{"compound": "bare Cu(111)", "system": "surface Cu atom (bonded to 9 Cu, and to O of the adsorbate; 0.1 Å above the adsorbate-free surface's top heavy atom; one of 7 alike) beside the adsorbed product of the step RuO4 → RuO3* + O*, coverage 1.14 per nm²", "method": "r2SCAN on r2SCAN+rVV10 geometries", "remark": "the product may have lower forms", "ground-state Bader charge of Cu [e]": 0.21, "Cu Bader charge (core-hole state, incl. hole charge) [e]": 0.71, "spread of initial-state Cu 2p3/2 binding-energy shifts over like sites (maximum minus minimum) [eV]": 0.38}